Simulation summary

Task: estimate the ωB97M-V//ωB97X-D3(BJ) result for the gas-phase dissociation MoMeF2⁻ → MoMeF + F⁻ (remark: not checked against measurements).
Answer: dissociation energy D_0 3.16 eV

Task: estimate the ωB97M-V//ωB97X-D3(BJ) result for the breakup of the free negative ion TiH₄⁻ into TiH₃ and H⁻ fragments (remark: not checked against measurements).
Answer: dissociation energy D_0 3.28 eV

Q: What does ωB97M-V//ωB97X-D3(BJ) give for the gas-phase dissociation NI2⁻ (in loosely held pieces) → NI⁻ (as loosely held pieces) + I (remark: not checked against measurements)?
A: The dissociation energy D_0 is 2.09 eV.

Task: estimate the ωB97M-V//ωB97X-D3(BJ) result for the gas-phase dissociation MoSCl2⁻ → MoCl2⁻ + S (remark: not checked against measurements).
Answer: dissociation energy D_0 4.63 eV